We ran DFT (PBEsol) on Ni2ScB2C (#139) and found that its logarithmic mean energy of the phonons that couple is 23.4 meV, its London penetration depth without defects is 61 nm, its coherence length without defects is 19 nm, its spread of the superconducting gap over the Fermi surface is 75 % and its product of λ and the phonons' mean square energy is 1223 meV².

When Be4AgCu5 (#99) (spin-orbit: if heavy) is calculated with r2SCAN meta-GGA, the logarithmic mean energy of the phonons that couple is 24.6 meV and the product of λ and the phonons' mean square energy in r2SCAN, with any correction for spin-orbit coupling is 374 meV².

When CaMo6S8 (R-3) is calculated with DFT (PBEsol), the logarithmic mean energy of the phonons that couple is 14.5 meV, the London penetration depth without defects is 154 nm, the coherence length without defects is 12 nm, the spread of the superconducting gap over the Fermi surface is 21 % and the product of λ and the phonons' mean square energy is 465 meV².

When Pd4LiO5 (#10) is calculated with DFT (PBEsol), the logarithmic mean energy of the phonons that couple is 20.4 meV and the product of λ and the phonons' mean square energy is 71 meV².

We ran DFT (PBEsol) on LiPd3H4 (Pbam) and found that its logarithmic mean energy of the phonons that couple is 25.9 meV, its London penetration depth without defects is 56 nm, its coherence length without defects is 40 nm, its spread of the superconducting gap over the Fermi surface is 68 % and its product of λ and the phonons' mean square energy is 2851 meV².

We ran r2SCAN meta-GGA on V3TiGe2Si6 (#21) (spin-orbit: if heavy) and found that its logarithmic mean energy of the phonons that couple is 28.2 meV and its product of λ and the phonons' mean square energy in r2SCAN, with any correction for spin-orbit coupling is 283 meV².

When Ti3SiC2 (#194) is calculated with DFT (PBEsol), the logarithmic mean energy of the phonons that couple is 33.6 meV and the product of λ and the phonons' mean square energy is 550 meV².

When Mo3GeB4 (#187) (spin-orbit: if heavy) is calculated with r2SCAN meta-GGA, the logarithmic mean energy of the phonons that couple is 20.3 meV, the London penetration depth without defects in r2SCAN, with any correction for spin-orbit coupling is 48 nm, the coherence length without defects in r2SCAN, with any correction for spin-orbit coupling is 66 nm, the spread of the superconducting gap over the Fermi surface in r2SCAN, with any correction for spin-orbit coupling is 63 % and the product of λ and the phonons' mean square energy in r2SCAN, with any correction for spin-orbit coupling is 632 meV².

When Sc6O5 (#12) is calculated with DFT (PBEsol), the logarithmic mean energy of the phonons that couple is 31.7 meV, the London penetration depth without defects is 73 nm, the coherence length without defects is 139 nm, the spread of the superconducting gap over the Fermi surface is 34 % and the product of λ and the phonons' mean square energy is 648 meV².

When La2AgSi3 (P-6m2) is calculated with DFT (PBEsol), the logarithmic mean energy of the phonons that couple is 19.2 meV, the London penetration depth without defects is 71 nm, the coherence length without defects is 46 nm, the spread of the superconducting gap over the Fermi surface is 77 % and the product of λ and the phonons' mean square energy is 524 meV².

We ran DFT (PBEsol) on Na5C4S2 (#63) and found that its logarithmic mean energy of the phonons that couple is 49.9 meV, its London penetration depth without defects is 85 nm, its coherence length without defects is 287 nm, its spread of the superconducting gap over the Fermi surface is 106 % and its product of λ and the phonons' mean square energy is 4338 meV².

We ran r2SCAN meta-GGA on Zr2Sc2YN5 (#12) (spin-orbit: if heavy) and found that its logarithmic mean energy of the phonons that couple is 41.0 meV, its London penetration depth without defects in r2SCAN, with any correction for spin-orbit coupling is 43 nm, its coherence length without defects in r2SCAN, with any correction for spin-orbit coupling is 1296 nm and its product of λ and the phonons' mean square energy in r2SCAN, with any correction for spin-orbit coupling is 870 meV².